Q: What does MACE-MPA-0 (machine-learned potential) give for ZnSnS2 (space group Pm)?
A: The enthalpy of formation is -0.51 eV/atom.

Q: What does DFT (PBE) give for ScMg₃ (space group Pm3̄m) (using the ScIn₃ cell parameters) (remark: doubtful)?
A: The average v_F is 4.290 10⁵ m/s.